First-principles data

transition state of the gas-phase protolysis SiH(N(CH3)2)3 + HCl → SiHCl(N(CH3)2)2 + HN(CH3)2, singlet path / ωB97X-D3(BJ) / forming H–N bond length 1.02 angstrom / Mayer bond order of the forming H-N bond 0.91
product-side complex of the gas-phase silylation Sc(N(CH$_{3}$)$_{2}$)3 + SiH$_{4}$ = Sc(N(CH$_{3}$)$_{2}$)2(SiH$_{3}$) + HN(CH$_{3}$)$_{2}$, singlet / ωB97X-D3(BJ) / hydrogen–nitrogen distance for the bond that the reaction forms 1.02 angstrom / Mayer bond order of the H–N bond formed in the reaction 0.94